Ca$_2$Cd$_2$SiGe (space group Imma) by HSE06 -> formation energy referenced to the P4/nmm phases of CaCdGe and CaCdSi 0.330 meV atom⁻¹
ordered Sn$_{0.125}$Si$_{0.875}$ (space group R3) by PBEsol (remark: without LO-TO splitting) -> highest Γ-point phonon frequency 471 1/cm
Sr$_4$HfPbO$_8$ (space group P2/m) by HISS+SOC -> theoretical E$_{gap}$ 4.32 eV
YTeBr (space group P4/nmm) by PBEsol -> formation energy from the elements -1.61 eV/atom
HfRuI$_2$Br$_4$ (space group C2/m) by rVV10 -> polycrystalline shear modulus in the Voigt-Reuss-Hill approximation 8.21 GPa, Hill-averaged Young's modulus 21.29 GPa, maximum zone-centre vibrational frequency of the computational cell 228.9 1/cm, ν$_{VRH}$ 0.296
Mo$_2$PtNi (space group Pmm2) by LDA (remark: doubtful: it includes the strain energy of another functional's geometry) -> formation energy from the elements -0.18 eV/atom
Pt3Ni2Au (space group P4/mmm), at 10 GPa by LDA -> net magnetization 0.17 μB/atom
TiAl (space group Cmcm) by SCAN -> electronic DOS in a window of about ±0.4 eV centered on the Fermi energy 0.782 states/eV per atom
Ca$_2$CdO$_3$ (space group P$\bar{3}$m1) by LDA (remark: doubtful: it includes the strain energy of another functional's geometry) -> formation energy from the elements -2.63 eV/atom
Ti$_3$Pt$_4$ (space group I4/mmm), -0.8% [100] uniaxial strain by BEEF-vdW -> electronic DOS in a window of about ±0.2 eV centered on the Fermi energy 0.863 states/eV per atom, total energy per atom referenced to zero strain 0.214 meV atom⁻¹, uniaxial stress σ (positive in tension) -0.433 GPa
ZnPtPd$_2$ (space group P4/mmm) by HSE03 -> theoretical E$_{gap}$ 0.00 eV
rhombohedral Li₂RbAsBr₆ (space group R3̄, #148), in the unit cell of RbLi₂SbBr₆ by r²SCAN -> wavenumber of the lowest-lying optical phonon at the Brillouin zone centre (negative if imaginary) 37.14 1/cm, average high-frequency dielectric constant 3.175, n$_{avg}$ (long-wavelength limit, mean over directions) 1.782, extraordinary minus ordinary refractive index -0.240
Li$_2$Mg$_2$AsP (space group P$\bar{4}$m2), 1/1 superlattice by LDA -> harmonic mean of the directional hole effective masses 0.326 m_0, polycrystalline shear modulus in the Voigt-Reuss-Hill approximation 42.37 GPa, Hill-averaged Young's modulus 101.5 GPa, ν$_{VRH}$ 0.197, polycrystalline P-wave velocity 6.581 km/s, transverse acoustic velocity v$_T$ in polycrystalline form 4.042 km/s
ThSF$_2$ (space group Pmmn) by MS0 -> theoretical minimum direct band gap 3.089 eV
Sr$_4$SnTe$_5$ (space group I4/mmm), +1.5% [001] uniaxial strain by SG4 -> total energy per atom referenced to zero strain 2.034 meV atom⁻¹, uniaxial stress σ (positive in tension) 1.235 GPa
GaB$_2$N$_2$P (space group I$\bar{4}$m2), (001) in-plane biaxial strain of -1.2% by PET-OMat-S (machine-learned potential) -> wavenumber of the lowest-lying optical phonon at the Brillouin zone centre (negative if imaginary) 214.2 1/cm, directionally averaged lattice thermal conductivity κ$_L$ at 300 K 46.69 W m⁻¹ K⁻¹, lattice thermal conductivity perpendicular to the c axis at 300 K 54.60 W m⁻¹ K⁻¹, κ$_L$ along the c axis at 300 K 30.88 W m⁻¹ K⁻¹, average κ$_L$ at 300 K (isotopically pure) 49.21 W m⁻¹ K⁻¹